Calculated properties

GaAl3B2P6 (space group C2), neutral Al-on-P antisite (next to 2 Al and 2 B), 36-atom cell
functional: HSE06
calculated maximum bandgap in the neighbourhood of the Fermi energy: 1.104 eV
calculated HOMO-LUMO gap: 1.104 eV